DFT results

the Σ49 (853)[-111] symmetric tilt grain boundary in bcc W was studied in DFT (r2SCAN) (remark: this method missed its lab check), where its σ_GB (grain boundary energy) equals 2.480 J m⁻² and its interfacial excess volume per unit area equals 0.26 Å.

Within DFT (r2SCAN), the (50-51)[1-210] symmetric tilt grain boundary of hcp Ru (remark: this method missed its lab check) is found to have a grain boundary formation energy of 1.69 J m⁻² and an excess volume per unit interface area of 0.22 Å.

Within DFT (PBEsol), the asymmetrical tilt boundary (0 1 -1)/(-5 8 -3) in face-centered cubic copper, tilt axis [111], misorientation 38.2° (remark: not checked against measurements) is found to have a grain boundary formation energy of 1.02 J m⁻².

Within RPBE, the Σ17 (530)[001] symmetric tilt grain boundary in fcc Rh (remark: the same calculation in r2SCAN missed its lab check) is found to have a σ_GB (grain boundary energy) of 1.434 J m⁻².